Formula  Case  Functional  Remark  Result
coincidence interface of Ir(111) with bcc Ta(110)  commensurate 6:5 supercell, rotated 19.5°, with Ta strained 0.8%/-1.3%  r2SCAN  an idealized interface  lowest formation energy of an interfacial Ir vacancy (against bulk Ir) 1.46 eV
coincidence interface of Ir(111) with Ti-terminated TiN(111)  16:13 supercell match, relative rotation 13.9°, with the strain (0.8% and 0.8%) applied to TiN  r2SCAN  an idealized interface  lowest formation energy of an interfacial Ir vacancy (against bulk Ir) 1.25 eV; lowest formation energy of an interfacial Ir interstitial (against bulk Ir) 4.65 eV